Computed values

Fe4GdBaO7 in I-4 was studied in PBEsol, where its density of states N(E) averaged over approximately EF ± 0.4 eV equals 0.578 states/eV per atom, its spin polarization P close to the Fermi level equals -94.71 % and its maximum local spin moment equals 6.830 μ_B.